Simulation summary

Formula, Case, Theory, Remark, Log10 of the rate constant of molecular desorption in s⁻¹ (150 °C), Log10 of the rate constant of molecular desorption in s⁻¹ (250 °C), Log10 of the rate constant of molecular desorption in s⁻¹ (350 °C)
amorphous HfO2 with 6.7×10¹⁴ OH/cm², "trichloro(cyclopentadienyl)hafnium adsorbed on a full inhibitor layer of bis(dimethylamino)dimethylsilane (bound by SiMe2(NMe2)2 + H* → SiC4H12N* + C2H7N; 1.7 per nm²), in-plane cell area 1.19 nm²", transition-state theory on optB88-vdW//r²SCAN+rVV10, not checked against measurements; one patch of a glass that a learned potential made; with estimated vibrations, 10.4, 11.8, 12.7